crystal	symmetry	case	theory	E_vac − EF [eV]
Ga₂InHf₂ (201) surface	P4/mbm	-	r2SCAN	4.38
Ti5Se	C2/m	(001) surface	r2SCAN	3.58